transition-state theory on ωB97M-V//r2SCAN+rVV10 gives (1-ethyl-1,4-cyclohexadiene)(ethylbenzene)ruthenium adsorbed on amorphous Al2O3 film surface with an areal OH density of 7.2/nm² (1.11 nm² cell, gas at 10 Pa) (remark: not checked against measurements; one patch of a glass that a learned potential made; the slab has a lower form) a log10 θeq of the intact molecule at 250 °C, neglecting reactions of -2.7. transition-state theory on optB88-vdW//r2SCAN+rVV10 predicts that acetic acid adsorbed on O-terminated TiN(111) with 1 ML O on the sites of the next N layer and H on 1/3 of the O atoms (0.93 nm² cell, gas at 10 Pa) (remark: not checked against measurements) has a log10 θeq of the intact molecule at 250 °C, neglecting reactions of -4.0. transition-state theory on rev-vdW-DF2//r2SCAN+rVV10 predicts that tricarbonyl(trimethylenemethane)ruthenium adsorbed on a full inhibitor layer of trichloro(propyl)silane (bound by Si(nPr)Cl3 → SiC3H7Cl2* + Cl*; 2.0 per nm²) on bare copper(111) (1.48 nm² cell, gas at 10 Pa) (remark: not checked against measurements; with estimated vibrations) has a log10 θeq of the intact molecule at 250 °C, neglecting reactions of -9.9. transition-state theory on HSE06-D3(BJ)//r2SCAN+rVV10 gives trimethylaluminium adsorbed on a full inhibitor layer of acetic acid (bound by AcOH + OH* → C2H3O2* + H2O; 3.4 per nm²) on amorphous SiO2 film surface with an areal OH density of 4.1/nm² (1.45 nm² cell, gas at 10 Pa) (remark: not checked against measurements; one patch of a glass that a learned potential made; the slab has a lower form; with estimated vibrations) a log10 θeq of the intact molecule at 250 °C, neglecting reactions of -3.3. transition-state theory on r2SCAN+rVV10 gives tetrakis(dimethylamido)hafnium adsorbed on a full inhibitor layer of CF3COOH (bound by CF3COOH + OH* → C2O2F3* + H2O; 4.2 per nm²), less one molecule per cell, on amorphous HfO2 with 6.7 OH per nm² (1.19 nm² cell, gas at 10 Pa) (remark: not checked against measurements; one patch of a glass that a learned potential made; with estimated vibrations) a log10 θeq of the intact molecule at 250 °C, neglecting reactions of -6.9. transition-state theory on rev-vdW-DF2//r2SCAN+rVV10 predicts that HfI4 adsorbed on bare W(110) (1.13 nm² cell, gas at 10 Pa) (remark: this method missed its lab check on desorption) has a log10 θeq of the intact molecule at 250 °C, neglecting reactions of 0.0. transition-state theory on rev-vdW-DF2//r2SCAN+rVV10 predicts that tricarbonyl(trimethylenemethane)ruthenium adsorbed on a full inhibitor layer of methanesulfonic acid (bound by MeSO3H + NH2* → CH3SO3* + NH3; 3.4 per nm²) on amorphous Si3N4 with 4.3 NH2 and 4.3 NH per nm² (1.16 nm² cell, gas at 10 Pa) (remark: not checked against measurements; one patch of a glass that a learned potential made; the slab has a lower form; with estimated vibrations) has a log10 θeq of the intact molecule at 250 °C, neglecting reactions of -9.2. transition-state theory on rev-vdW-DF2//r2SCAN+rVV10 gives N,N-dimethylaniline adsorbed on bare molybdenum(110) (1.12 nm² cell, gas at 10 Pa) (remark: this method missed its lab check on desorption) a log10 θeq of the intact molecule at 250 °C, neglecting reactions of 0.0. transition-state theory on HSE06-D3(BJ)//r2SCAN+rVV10 predicts that tetrakis(dimethylamido)titanium adsorbed on a full inhibitor layer of acetic acid (bound by AcOH + OH* → C2H3O2* + H2O; 4.1 per nm²), less one molecule per cell, on amorphous TiO2 film surface with an areal OH density of 4.1/nm² (1.46 nm² cell, gas at 10 Pa) (remark: not checked against measurements; one patch of a glass that a learned potential made; with estimated vibrations) has a log10 θeq of the intact molecule at 250 °C, neglecting reactions of -5.9. transition-state theory on HSE06-D3(BJ)//r2SCAN+rVV10 gives (benzene)(1,3-cyclohexadiene)ruthenium adsorbed on amorphous Ta2O5 film surface with an areal OH density of 4.7/nm² (1.27 nm² cell, gas at 10 Pa) (remark: not checked against measurements; one patch of a glass that a learned potential made; the slab has a lower form) a log10 θeq of the intact molecule at 250 °C, neglecting reactions of -0.9. transition-state theory on r2SCAN+rVV10 predicts that tricarbonyl(trimethylenemethane)ruthenium adsorbed on a full inhibitor layer of HCOOH (bound by HCOOH → CHO2* + ½ H2; 7.6 per nm²), less one molecule per cell, on bare Ru(0001) (1.57 nm² cell, gas at 10 Pa) (remark: not checked against measurements; the inhibitors move aside, over an unknown barrier; with estimated vibrations) has a log10 θeq of the intact molecule at 250 °C, neglecting reactions of -5.7. transition-state theory on HSE06-D3(BJ)//r2SCAN+rVV10 gives (dimethylamino)trimethylsilane adsorbed on hydroxylated (0001) face of hexagonal wurtzite ZnO with OH in bridging positions at 5.6 groups per nm² (1.08 nm² cell, gas at 10 Pa) (remark: not checked against measurements; includes a rearrangement of the surface; the polar slab has an unscreened field) a log10 θeq of the intact molecule at 250 °C, neglecting reactions of -6.8.